Calculated properties

Crystal  Case  Method  Remark  Result
N2H4/β-Si3N4(0001) with 6.0 NH2 and 6.0 NH per nm²  not dissociated, surface concentration 0.67E14 cm-2  r2SCAN+rVV10  -  total Bader charge summed over the adsorbate atoms, net of nuclear charge -0.04 e; ΔE_vac on adsorption 0.34 eV
Al_Ga with added H near the a-Al2O3/a-InGaZnO4 interface  d_int = 6.3 Å (in a-InGaZnO4, from interface #1)  HSE  one site in one model; includes a wider rearrangement of the stack; not checked against measurements  reaction energy for defect passivation using H2 molecules as source or sink of atoms, Fermi level at the middle of the amorphous InGaZnO4 band gap (exothermic negative) -2.16 eV
amorphous InGaZnO_x (In/Ga/Zn molar ratio 2/1/2)  In atom (bonded to 5 O; to 6 O without the defect; 2.40 Å from the defect) at an O vacancy (charge 0; the missing O was bonded to 3 In and 1 Ga; nearest metals Ga at 1.8 Å, In at 2.0 Å, In at 2.4 Å, In at 2.5 Å and Ga at 3.5 Å)  LAK on r2SCAN geometries  such values missed their lab check, which had only other elements; a learned potential made the glass  C_Q(¹¹⁵In) -195 MHz
diamond cubic silicon  Zn interstitial, charge +1, spin 1/2, about Td symmetry, nucleus: Si with 4 Si at 2.36 to 2.42 Å and 1 Zn at 2.47 Å, 2.47 Å from the atom with the most spin, mean of 4 alike  PBEsol on HSE06 geometries  probably depends on the cell's size  local spin population from Voronoi analysis 0.024 electrons